Simulation summary

| crystal | space group | case | theory | remark | result |
|---|---|---|---|---|---|
| Sn3Ag3Y3SrBa2 | Imm2 | -1% (100) biaxial strain | SevenNet-l3i5 (machine-learned potential) | - | E_strained − E_unstrained 0.691 meV/atom; half-trace of the in-plane stress tensor (compression negative) -0.426 GPa |
| MnCu4Te4 | I-42m | - | DFT-PBEsol | - | net magnetization 0.35 Bohr magnetons per atom |
| In3CoSc3Ge2 | P-62m | - | DFT (LDA) | - | electronic density of states near the Fermi level (within about 0.2 eV) 0.402 states/eV per atom |
| MgZn3O | Pm-3m | - | OFR2 | - | atomic volume 15.1 Å3/atom |
| Zn3HgSn3S7 | R3m | - | DFT (r2SCAN) | - | E_f -0.48 eV per atom |
| NiMo2W2 | P1 | -1.5% (001) biaxial strain | DFT-PBEsol | doubtful: it relaxed to a cell whose proportions differ from the given one's by over 8% | electronic density of states near the Fermi level (within about 0.2 eV) 1.062 states/eV per atom; E_strained − E_unstrained 6.210 meV/atom; half-trace of the in-plane stress tensor (compression negative) -4.215 GPa |
| Sr4RhAg3 | R-3m | on the lattice of Ca4RhAg3 | DFT-PBEsol | - | electronic density of states near the Fermi level (within about 0.2 eV) 0.492 states/eV per atom; Hill-averaged shear modulus GH 24.42 GPa; modulus of elasticity (Hill average) 66.01 GPa; elastic stiffness constant C11 112.6 GPa; elastic stiffness constant C12 60.22 GPa; elastic stiffness constant C13 49.90 GPa |
| B6Bi | R-3m | - | DFT-PBEsol | doubtful | static relative permittivity 11.5 |
| SmNaTl2Cl6 | Fm-3m | - | PET-OMat-S (machine-learned potential) | without LO-TO splitting | maximum zone-center phonon frequency (no LO-TO splitting) 284 1/cm |
| C10H6Cl2N2S2 | P-1 | - | rVV10 | doubtful | hole conductivity effective mass (directional harmonic mean) 6.370 m_e |
| RuGaO3 | R-3 | on the lattice of RuAlO3 | hybrid DFT (HSE06) | - | net magnetization 0.20 Bohr magnetons per atom |
| Ni2CoTi | P4/mmm | - | r2SCAN+SOC | - | electronic density of states near the Fermi level (within about 0.2 eV) 0.462 states/eV per atom; largest on-site spin moment 0.882 μ_B; magnitude of the largest atomic orbital magnetic moment 0.033 μ_B |
| Pt2Hf | I4/mmm | - | DFT-PBEsol | - | E_f -1.01 eV per atom |
| AlCo2Si2 | P-3m1 | -2% (0001) biaxial strain | DFT (r2SCAN) | - | strain component in the direction normal to (0001) 1.135 % |
| Al2Sr6O | Fm-3m | - | DFT-PBEsol | - | E_f -0.62 eV per atom |
| AlCr2YO6 | R3 | R3-ordered, unlike-pair fraction 62% | hybrid DFT (HSE06) | not the ground state | calculated Eg 4.33 eV |
| ZnCaAs | C2/m | - | OFR2 | - | E_f -0.82 eV per atom |
| GaHfSc | P4/nmm | at the lattice parameters of ScHfSn | DFT (r2SCAN) | - | calculated Eg 0.00 eV |
| Mg2ZrTiNi4Bi4 | I-4 | - | DFT-PBEsol | - | atomic volume 19.2 Å3/atom |
| InAlZnS2Te2 | C2 | - | PBEsol+D3(BJ) | - | hole conductivity effective mass (directional harmonic mean) 0.277 m_e |
| C6N6O3 | P2_1 | at 4 GPa | r2SCAN+D3(BJ) | doubtful | hole conductivity effective mass (directional harmonic mean) 3.125 m_e |
| FeMn2Ge3 | Cmmm | - | DFT-PBEsol | - | lowest optical-branch frequency at the BZ center (negative for an imaginary mode) 138.8 1/cm |
| Al2In3P3As2 | R3m | at 1 GPa | DFT (r2SCAN) | - | volume change -1.356 % |
| Ir9MoV2 | P4/mmm | - | hybrid DFT (HSE06) | - | E_f -0.51 eV per atom |
| VPbO3 | P2_1/m | AFM, alternating (010) planes | ωB97X | - | net magnetization 0.00 Bohr magnetons per atom |
| Mg2ZnTi | P4/mmm | - | DFT-PBEsol | - | ρ 3.829 g/cm^3; average nearest-neighbour interatomic distance 2.855 angstrom; lattice parameter a 4.038 angstrom; unit cell dimension c 4.305 angstrom; average distance from the Mg site to its 12 nearest neighbors 2.919 angstrom |
| ZnCu2Cl4 | I-42m | - | GFN1-xTB (tight binding) | doubtful | hole conductivity effective mass (directional harmonic mean) 4.684 m_e |
| Ca2GaTe4 | P21/m | on the lattice of Ba2GaTe4 | DFT (r2SCAN) | doubtful: the result may have an error that comes from the set-up or the analysis | Ca-site bond distance averaged over the first neighbor shell 3.660 angstrom |
| HfAl2SrO6 | P-6m2 | - | DFT (r2SCAN) | - | E_f -2.43 eV per atom |
| ZnAuY4 | P4/mmm | +1.2% (001) biaxial strain | MACE-MPA-0 (machine-learned potential) | - | E_strained − E_unstrained 1.793 meV/atom; half-trace of the in-plane stress tensor (compression negative) 0.886 GPa |
| Al5Mn2Mo | I4/mmm | - | hybrid DFT (HSE06) | - | electronic density of states near the Fermi level (within about 0.2 eV) 0.299 states/eV per atom; spin polarisation of the electronic states near the Fermi level -15.45 %; largest on-site spin moment 3.651 μ_B |
| CSe2 | P42/mnm | - | rVV10 | doubtful | hole conductivity effective mass (directional harmonic mean) 0.951 m_e |